Simulation summary

At the GGA-PBEsol level, chalcopyrite MgSiP2 (#122) shows an electron effective mass m* of 0.34 m0.

At the optB88-vdW level, hexagonal HfMoN2 (#187) (+0.5% (11-20) biaxial strain) shows an average volume per atom of 10.9 A^3/atom.

According to PW91, TlGaSeTe (Fmmm) (+0.8% uniaxial strain along [100]) has a computed minimum direct band gap of 0.362 eV.

At the SevenNet-0 (machine-learned potential) level, orthorhombic BaSnTi2O7 (#74) (remark: without LO-TO splitting) shows a highest Γ-point phonon frequency of 979 cm-1.

At the GGA-PBE level, Pt4Ge3 (C2/m) shows a mean distance between the Pt site and its first-shell neighbors of 2.880 angstrom.

According to PBE+U, triclinic FeCoV2O6 (#2) has a largest on-site spin moment of 3.720 μB.

According to PET-OMat-S (machine-learned potential), cubic Co2InGe (#225) has a lowest Γ-point phonon frequency excluding acoustic modes (imaginary reported as negative) of 150.5 cm-1.

According to LDA, orthorhombic Ti2NbVSi8 (#25) (remark: doubtful: it includes the strain energy of another functional's geometry) has a formation energy of -0.53 eV per atom.

According to HSE06@PBE, thortveitite-type Cd2As2O7 (#12) has a computed E_gap of 3.21 eV.

At the LDA level, hexagonal ScPbPI2 (#187) shows a reciprocal of the direction-averaged inverse hole effective mass of 0.702 m0.

According to SevenNet-0+D3(BJ) (machine-learned potential), rhombohedral La2GaAlO6 (#148) has a compression modulus of 172 GPa.

According to GGA-PBEsol, cubic IrAl (#221) (keeping the CoAl lattice) has a ⟨v_F⟩ of 4.856 10⁵ m/s.

According to GGA-PBEsol, CdZn2O3 (P63mc) (+0.8% uniaxial strain along [0001]) has an average volume per atom of 13.1 A^3/atom.

According to GGA-PBEsol, cubic SnMg (#225) (remark: doubtful: the cell is unstable against strain in DFT) has an elastic stiffness constant C11 of 100.7 GPa, an elastic stiffness constant C12 of 14.06 GPa and an elastic stiffness constant C44 of -16.11 GPa.

According to GGA-PBEsol, CsSrBr3 (Cm) has a density of 3.688 g/cm3, a mean nearest-neighbour distance of 3.121 angstrom, a cell length a of 8.372 angstrom, a b-axis lattice constant of 8.347 angstrom, a unit-cell edge length c of 5.932 angstrom and a β (conventional cell) of 90.84 deg.

According to GGA-PBE, tetragonal KBa4Sb3O (#140) has an average volume per atom of 37.1 A^3/atom.

At the GGA-PBEsol level, tetragonal Sc2AlN3 (#119) shows a reciprocal of the direction-averaged inverse hole effective mass of 4.279 m0.

According to GGA-PBE, MgCd3Te4 (P3m1) (+1% uniaxial strain along [11-20]) has a cell length a of 4.643 angstrom, a unit-cell edge length c of 15.16 angstrom, a density of 5.078 g/cm3, a mean nearest-neighbour distance of 2.842 angstrom, a smallest first-neighbour distance of cadmium of 2.851 angstrom and a longest Cd–X distance (X = first-shell neighbor) of 2.862 angstrom.

According to r²SCAN+rVV10, orthorhombic NbMoO4 (#31) has a N(E) within ~0.4 eV of E_F of 0.404 states/eV per atom.

At the GGA-PBE level, Mn3SO6 (R-3) (remark: not the ground state) shows a total magnetic moment per atom of 1.50 μ_B/atom.

At the GGA-PBEsol level, HfTi3N4 (Pm-3m) shows a ν_H of 0.232, a v_L (polycrystal) of 8.322 km s⁻¹, a polycrystalline transverse sound velocity of 4.913 km s⁻¹ and a Debye temperature from elastic constants of 754.4 K.

According to PET-OMAD-S (machine-learned potential), orthorhombic ZrTa3Si4 (#25) has an average volume per atom of 16.2 A^3/atom.

At the vdW-DF-cx level, rhombohedral PbGeSSe (#160) shows a lowest Γ-point phonon frequency excluding acoustic modes (imaginary reported as negative) of 62.51 cm-1.

According to r²SCAN+SOC, trigonal Zr8Mo4CN3 (#164) has a N(E) within ~0.4 eV of E_F of 0.893 states/eV per atom.

At the GGA-PBEsol level, tetragonal Sn (#129) (+1% [001] uniaxial strain) shows an average lateral strain of 3.104 %.

At the SevenNet-l3i5 (machine-learned potential) level, monoclinic CoNi2Pd (#10) (remark: without LO-TO splitting) shows a highest Γ-point phonon frequency of 299 cm-1.

According to LDA, orthorhombic CuGaSeTe (#24) (+3% (001) biaxial strain) has a longest Se–X distance (X = first-shell neighbor) of 2.469 angstrom and a strain along the (001) plane normal of -3.602 %.

At the GGA-PBEsol level, a two-dimensional crystal of SnO2 (ε_yy = +2%, other strain components zero, y in-plane and ⊥ shortest lattice vector) shows an energy difference ΔE with respect to the unstrained lattice of 4.580 meV per atom and a uniaxial membrane stress (negative in compression) of 2.575 N/m.

According to GGA-PBE, C15 HfNi2 (#227) (remark: without LO-TO splitting) has a highest Γ-point phonon frequency of 342 cm-1.

According to PET-OMat-S (machine-learned potential), tetragonal Hf2GeSiO8 (#119) has a compression modulus of 209 GPa.

According to PET-OMAD-S (machine-learned potential), YInN2 (Cmmm) has an average volume per atom of 13.5 A^3/atom.

According to SevenNet-0 (machine-learned potential), Cd2Hg2SeSTe2 (Pmm2) has an average volume per atom of 32.5 A^3/atom.